crystal & symmetry & experiment & method & remark & result \\
\hline
orthorhombic silicon monoselenide (SiSe) & Cmc2$_1$ & - & optB86b-vdW & - & flatness of the equilibrium shape 3.466; share of the equilibrium shape on its main form of face 61 %; mean surface energy of the equilibrium shape 0.36 J/m²; formation energy of a 5 nm particle -0.167 eV per atom \\
monoclinic Ag$_2$HgGeTe$_2$Se$_2$ & C2 & - & r2SCAN+rVV10 & with most of the surface rearranged & flatness of the equilibrium shape 1.12; share of the equilibrium shape on its main form of face 27 %; mean surface energy of the equilibrium shape 0.374 J/m² \\
trigonal InSb$_3$F$_{18}$ & P$\bar{3}$c1 & - & r2SCAN & - & flatness of the equilibrium shape 1 \\
orthorhombic Hg$_2$BeTe$_3$ & Cmc2$_1$ & - & r2SCAN+rVV10 & - & flatness of the equilibrium shape 1.14; share of the equilibrium shape on its main form of face 29 %; mean surface energy of the equilibrium shape 0.33 J/m²; formation energy of a 5 nm particle -0.166 eV per atom \\
β-boron oxide & Cmc2$_1$ & B2O3 (phase not stated): mean surface energy 0.096 J/m² (solid) & r2SCAN & - & flatness of the equilibrium shape 1.37; share of the equilibrium shape on its main form of face 44 %; mean surface energy of the equilibrium shape 0.81 J/m²; formation energy of a 5 nm particle -2.480 eV per atom \\
Ag3BiTe4 & I-42m & - & r2SCAN+rVV10 & - & flatness of the equilibrium shape 1; sphericity of the equilibrium shape 0.94 \\
orthorhombic Ba$_3$ZnO$_4$ & Pnma & - & r2SCAN & - & flatness of the equilibrium shape 1.026; elongation of the equilibrium shape 1.11; sphericity of the equilibrium shape 0.92; formation energy of a 5 nm particle -2.367 eV per atom \\
monoclinic CuNbO$_3$ & C2/m & - & r2SCAN+U & - & flatness of the equilibrium shape 1.077; share of the equilibrium shape on its main form of face 45 %; formation energy of a 5 nm particle -2.172 eV per atom; sphericity of the equilibrium shape 0.88 \\